According to HSE06 on r²SCAN geometries, a Ga atom (neighbours O at 1.79, 1.89 and 1.90 Å; nearest metal Ga at 2.98 Å; 1.7 Å from the defect) with the most spin in its sphere at an O vacancy (charge +1; the missing O was bonded to 1 In, 1 Ga and 2 Zn; nearest metals Ga at 1.7 Å, In at 2.4 Å, Zn at 2.4 Å, Zn at 2.9 Å and Zn at 3.4 Å) in amorphous InGaZnO4 (cooled at 270 K/ps) (remark: a learned potential made the glass; the structure isn't a minimum in HSE06; this form is never the stable one in HSE06) has a l = 0 component of the spin population in the atom's PAW augmentation sphere of 0.079 electrons, a p spin population ρ_p inside the atom's PAW sphere of 0.094 electrons and a d-projected spin population within the atomic PAW sphere of 0.015 electrons.